crystal & system & theory & remark & result \\
\hline
TiN (100), bare & bis(ethylcyclopentadienyl)ruthenium adsorbed on a full inhibitor layer of 1,3-diisopropylimidazol-2-ylidene (bound by IiPr → C9H15N2* + ½ H2; 1.7 per nm²), slab cell with a surface area of 1.78 nm² & transition-state theory on optB88-vdW//r2SCAN+rVV10 & not checked against measurements; with estimated vibrations & Arrhenius activation energy of molecular desorption (250 °C) 1.04 eV; log10 of the rate constant of molecular desorption in s⁻¹ (150 °C) 5.8; log10 of the rate constant of molecular desorption in s⁻¹ (250 °C) 8.2; log10 of the rate constant of molecular desorption in s⁻¹ (350 °C) 9.8 \\
methylated amorphous SiO$_{2}$ with 2.8 Si-CH$_{3}$/nm² and 1.4 OH/nm² (model of SiOCH) & bis(cyclopentadienyl)nickel adsorbed, slab cell with a surface area of 1.45 nm² & transition-state theory on ωB97M-V//r2SCAN+rVV10 & not checked against measurements; one patch of a glass that a learned potential made; the slab may have a lower form & Arrhenius activation energy of molecular desorption (250 °C) 0.56 eV; log10 of the rate constant of molecular desorption in s⁻¹ (150 °C) 9.6; log10 of the rate constant of molecular desorption in s⁻¹ (250 °C) 10.9; log10 of the rate constant of molecular desorption in s⁻¹ (350 °C) 11.8; log10 of the rate constant of molecular desorption in s⁻¹ (450 °C) 12.4 \\
clean (111) facet of Cu & RuO4 adsorbed on a full inhibitor layer of thiophene (bound by thiophene → C4H3S* + ½ H2; 4.7 per nm²), slab cell with a surface area of 1.48 nm² & transition-state theory on r2SCAN+rVV10 & not checked against measurements; it binds more strongly between the inhibitors; the adsorbed precursor is ionized, so this holds only at about one per cell; with estimated vibrations & Arrhenius activation energy of molecular desorption (250 °C) 0.90 eV; log10 of the prefactor of molecular desorption in s⁻¹ (250 °C) 15.4; log10 of the rate constant of molecular desorption in s⁻¹ (150 °C) 4.7; log10 of the rate constant of molecular desorption in s⁻¹ (250 °C) 6.7; log10 of the rate constant of molecular desorption in s⁻¹ (350 °C) 8.1 \\
bare Ru(0001) & tricarbonyl(trimethylenemethane)ruthenium adsorbed on a full inhibitor layer of (dimethylamino)dimethyl(octyl)silane (bound by SiMe2(nOct)(NMe2) → SiC12H28N* + ½ H2; 1.9 per nm²), 1.57 nm² cell & transition-state theory on r2SCAN+rVV10 & not checked against measurements; it binds more strongly between the inhibitors; with estimated vibrations & Arrhenius activation energy of molecular desorption (250 °C) 0.90 eV; log10 of the prefactor of molecular desorption in s⁻¹ (250 °C) 17.6; log10 of the rate constant of molecular desorption in s⁻¹ (150 °C) 6.9; log10 of the rate constant of molecular desorption in s⁻¹ (250 °C) 8.9; log10 of the rate constant of molecular desorption in s⁻¹ (350 °C) 10.3 \\
OH-terminated a-WO$_{3}$ (4.1 OH/nm²) as a model for tungsten native oxide & tetrakis(dimethylamido)hafnium adsorbed on a full inhibitor layer of butylphosphonic acid (bound by BuPO3H2 + OH* → PC4H10O3* + H2O; 1.4 per nm²), less one molecule per cell,, slab cell with a surface area of 1.46 nm² & transition-state theory on rev-vdW-DF2//r2SCAN+rVV10 & not checked against measurements; one patch of a glass that a learned potential made; with estimated vibrations & Arrhenius activation energy of molecular desorption (250 °C) 1.02 eV; log10 of the rate constant of molecular desorption in s⁻¹ (150 °C) 10.5; log10 of the rate constant of molecular desorption in s⁻¹ (250 °C) 12.8 \\
a-HfO$_{2}$ (6.7 OH/nm²) & tetrakis(dimethylamido)hafnium adsorbed on a full inhibitor layer of phenylphosphonic acid (bound by PhPO3H2 + OH* → PC6H5O3* + H* + H2O; 3.3 per nm²), slab cell with a surface area of 1.19 nm² & transition-state theory on ωB97M-V//r2SCAN+rVV10 & not checked against measurements; one patch of a glass that a learned potential made; with estimated vibrations & Arrhenius activation energy of molecular desorption (250 °C) 1.06 eV; log10 of the rate constant of molecular desorption in s⁻¹ (150 °C) 6.4; log10 of the rate constant of molecular desorption in s⁻¹ (250 °C) 8.9; log10 of the rate constant of molecular desorption in s⁻¹ (350 °C) 10.5 \\
bare W(110) & tetrakis(dimethylamido)hafnium adsorbed on a full inhibitor layer of phenol (bound by phenol → C6H5O* + ½ H2; 2.7 per nm²), 1.48 nm² cell & transition-state theory on r2SCAN+rVV10 & not checked against measurements; with estimated vibrations & Arrhenius activation energy of molecular desorption (250 °C) 0.91 eV; log10 of the prefactor of molecular desorption in s⁻¹ (250 °C) 19.1; log10 of the rate constant of molecular desorption in s⁻¹ (150 °C) 8.2; log10 of the rate constant of molecular desorption in s⁻¹ (250 °C) 10.3; log10 of the rate constant of molecular desorption in s⁻¹ (350 °C) 11.7 \\
β-Si3N4(0001) with 6.0 OH and 6.0 NH per nm², carrying the product of O-H* + Ru(PhEt)(Et-chd) → O-Ru(PhEt)(Et-chd·H)* & H2 adsorbed, slab cell with a surface area of 1.50 nm² & transition-state theory on optB88-vdW//r2SCAN+rVV10 & not checked against measurements; the slab has a lower form & Arrhenius activation energy of molecular desorption (250 °C) 0.04 eV; log10 of the rate constant of molecular desorption in s⁻¹ (150 °C) 12.3; log10 of the rate constant of molecular desorption in s⁻¹ (250 °C) 12.4; log10 of the rate constant of molecular desorption in s⁻¹ (350 °C) 12.4; log10 of the rate constant of molecular desorption in s⁻¹ (450 °C) 12.5 \\
amorphous MoO3 with 4.1 OH per nm² (a model of molybdenum's native oxide) & bis(ethylcyclopentadienyl)ruthenium adsorbed on a full inhibitor layer of butylphosphonic acid (bound by BuPO3H2 + OH* → PC4H10O3* + H2O; 3.4 per nm²), less one molecule per cell,, 1.46 nm² cell & transition-state theory on rev-vdW-DF2//r2SCAN+rVV10 & not checked against measurements; may be too low, as electrons probably enter the slab's coarsely sampled conduction band; one patch of a glass that a learned potential made; the reference layer relaxed to a lower form; with estimated vibrations & Arrhenius activation energy of molecular desorption (250 °C) 0.87 eV; log10 of the rate constant of molecular desorption in s⁻¹ (150 °C) 7.9; log10 of the rate constant of molecular desorption in s⁻¹ (250 °C) 9.9; log10 of the rate constant of molecular desorption in s⁻¹ (350 °C) 11.2 \\
hydroxylated monoclinic ZrO2(-111), with 4.5 bridging OH per nm², carrying the product of O-H* + Ru(PhEt)(Et-chd) → O-Ru(PhEt)(Et-chd·H)* & H2 adsorbed, slab cell with a surface area of 1.33 nm² & transition-state theory on rev-vdW-DF2//r2SCAN+rVV10 & not checked against measurements & Arrhenius activation energy of molecular desorption (250 °C) 0.10 eV; log10 of the rate constant of molecular desorption in s⁻¹ (150 °C) 12.7; log10 of the rate constant of molecular desorption in s⁻¹ (250 °C) 12.9; log10 of the rate constant of molecular desorption in s⁻¹ (350 °C) 13.1; log10 of the rate constant of molecular desorption in s⁻¹ (450 °C) 13.2 \\